Calculated properties

DFT (PBEsol) gives Zr4Zn3AgIn4 (Imm2) a cell volume per atom of 19.2 Å3/atom.
r2SCAN meta-GGA gives YSc<sub>2</sub>AlO<sub>6</sub> (R3) a mass per unit volume of 4.047 g/cm³, an average nearest-neighbor distance of 1.999 Å, a lattice parameter a of 5.370 Å, a c-axis lattice parameter of 14.87 Å, a Sc–neighbour distance averaged over the 6 closest atoms of 2.136 Å and an Al–neighbour distance averaged over the 6 closest atoms of 1.966 Å.
r²SCAN+SOC predicts that In<sub>3</sub>Ga<sub>2</sub>N<sub>4</sub>As (R3m) (uniaxial strain ε = +1.5% along [0001]) has a cell volume per atom of 16.1 Å3/atom.
HSE06 hybrid DFT predicts that CsBi<sub>2</sub>F<sub>7</sub> (Cmmm) (+1.5% strain along the [001] axis, no transverse cell relaxation) has an average nearest-neighbor distance of 2.412 Å, a shortest F–X distance (X in the first shell) of 2.300 Å and a maximum distance from F to its first-shell neighbors of 2.345 Å.
DFT (PBEsol) gives Cu<sub>2</sub>NiCo (P4/mmm) a C<sub>12</sub> of 178.2 GPa, a C<sub>13</sub> of 168.5 GPa, a C<sub>33</sub> of 230.3 GPa, a C<sub>44</sub> of 113.0 GPa, a max. atomic spin moment m<sub>s</sub> of 1.577 μB and a Poisson's ratio from the Hill-averaged bulk and shear moduli of 0.345.
GAM predicts that MgSe (P4<sub>2</sub>/mnm) (ε<sub>biax</sub> = +0.8% in the (100) plane) has an ε<sub>s</sub> of 7.5.
DFT (PBEsol) gives Sc2PdZn (P4/mmm) a density of states within about 0.4 eV of the Fermi energy of 0.731 states/eV per atom.
DFT (PBEsol) gives BaPt<sub>3</sub>Ga<sub>4</sub> (P4/mmm) a minimum optical phonon frequency ω<sub>min</sub> at the Γ point (imaginary modes negative) of 52.36 cm^-1, a basal-plane ρ<sub>e</sub>-ph at 300 K of 19.99 μΩ-cm, a c-axis electron-phonon resistivity at 300 K of 48.93 μΩ-cm, a λ<sub>e</sub>-ph of 0.591 and an electron MFP at 300 K of 5.282 nm.
HSE06 hybrid DFT predicts that chalcopyrite CdSiAs<sub>2</sub> (applied [110]–[001] shear of +4.5%) has an average nearest-neighbor distance of 2.427 Å, a shortest Cd–X distance (X in the first shell) of 2.643 Å and a maximum distance from Cd to its first-shell neighbors of 2.660 Å.
rev-vdW-DF2 gives Mg<sub>2</sub>Sc<sub>2</sub>Ag<sub>3</sub>Zn (P-4m2) a cell volume per atom of 18.5 Å3/atom.
r²SCAN+D3(BJ) predicts that TiBr3 (R-3) has a mass per unit volume of 4.254 g/cm³, an average nearest-neighbor distance of 2.575 Å, a lattice parameter a of 6.465 Å, a c-axis lattice parameter of 18.61 Å and a Ti–neighbour distance averaged over the 6 closest atoms of 2.576 Å. Measurements on it find a density of 4.24 g/cm³ (rhombohedral, X-ray diffraction) and a = 6.46, c = 18.64 Å (DO5).
PET-OMAD-S (machine-learned potential) predicts that Ca<sub>2</sub>MgNSb (P4/mmm) has a C<sub>44</sub> of 68.94 GPa, a Poisson's ratio from the Hill-averaged bulk and shear moduli of 0.180, a speed of sound (longitudinal, polycrystalline) of 5.957 km/s, a transverse wave speed c<sub>T</sub> in a polycrystalline solid of 3.722 km/s and a Θ<sub>D</sub> (elastic) of 448.4 K.